Calculated properties

Q: What does r²SCAN give for interstitial In in zinc-blende InP [F-43m] (charge +3, atom: P with 5 In at 2.58 to 2.71 Å, 2.6 Å from the defect)?
A: The ground-state q_Bader(P) is -0.90 e and the shift in the QTAIM atomic charge of P from its value in the defect-free crystal is -0.08 e.

Task: estimate the r²SCAN result for a P-on-N substitution complexed with a P-on-N substitution (P_N–P_N) in hexagonal GaN (charge +2, atom: P with 4 Ga at 2.26 to 2.53 Å and 1 P at 2.33 Å, part of the defect).
Answer: ground-state q_Bader(P) -0.78 e

Q: What does r2SCAN (VASP) give for the P_Si substitutional defect at a (0001) double Shockley SF (DSSF) with (6,2) stacking in hexagonal SiC [P63mc] (4H polytype, Zhdanov notation read towards the Si face, charge state +1)?
A: The Q_Bader(P), site nearest the fault plane is 2.1 e, the minimum P–C separation for the site nearest the fault plane is 1.819 Å, the off-site shift Δr(P) at the site closest to the fault is 0.00 Å, the Bader charge of P far from the fault is 2.2 e, the shortest P–C bond length far from the fault is 1.817 Å and the off-center displacement of P far from the fault is 0.00 Å.